Computed values

When orthorhombic HgGd2 (Pnma, No. 62) is calculated with r2SCAN+rVV10, the average surface energy γ_avg of the Wulff particle is 1.18 J m-2, the area fraction of the dominant facet family in the Wulff shape is 18 %, the flatness of the Wulff polyhedron is 1.004, the equilibrium crystal shape (ECS) elongation is 1.02, the equilibrium morphology sphericity is 0.96 and the energy of formation for a particle 5 nanometres in size is -0.156 eV/atom.
We ran PBEsol on trigonal AlBiTeO6 (P312, No. 149) and found that its average surface energy γ_avg of the Wulff particle is 0.97 J m-2, its area fraction of the dominant facet family in the Wulff shape is 34 %, its flatness of the Wulff polyhedron is 1.23, its equilibrium crystal shape (ECS) elongation is 1, its equilibrium morphology sphericity is 0.941 and its energy of formation for a particle 5 nanometres in size is -1.648 eV/atom.
When orthorhombic SnGaZnSb3 (C2221, No. 20) is calculated with r2SCAN+rVV10, the average surface energy γ_avg of the Wulff particle is 0.69 J m-2, the area fraction of the dominant facet family in the Wulff shape is 22 %, the flatness of the Wulff polyhedron is 1.041, the equilibrium crystal shape (ECS) elongation is 1.01, the equilibrium morphology sphericity is 0.96 and the energy of formation for a particle 5 nanometres in size is 0.042 eV/atom.
We ran r2SCAN+rVV10 on tetragonal Zn5Cu2Ni (P4/mmm, No. 123) and found that its average surface energy γ_avg of the Wulff particle is 1.525 J m-2, its flatness of the Wulff polyhedron is 1, its equilibrium crystal shape (ECS) elongation is 1, its equilibrium morphology sphericity is 0.93 and its energy of formation for a particle 5 nanometres in size is 0.017 eV/atom.